| Formula | System | Theory | CQ(⁶⁹Ga) [MHz] | Integrated spin magnetization in the atom's Voronoi volume [electrons] |
|---|---|---|---|---|
| wurtzite gallium(III) nitride | Ga-site Mn neighboring N-site P (MnGa–PN), charge 0, spin 2, about C3v symmetry, nucleus: Ga with 3 N at 1.93 to 1.94 Å and 1 P at 2.24 Å, 3.74 Å from the atom with the most spin, mean of 3 alike | r²SCAN on HSE06 geometries | -5.99 | 0.011 |
| β-Ga2O3 | substitutional Tc on the Ga site, charge +1, spin 3/2, on the Ga site with 6 O at a mean 2.00 Å, about Cs symmetry, nucleus: Ga with 4 O at 1.82 to 1.86 Å, 3.38 Å from the atom with the most spin, mean of 2 alike, the higher in isotropic coupling's size of 2 such | PBEsol on HSE06 geometries | 16.8 | 0.008 |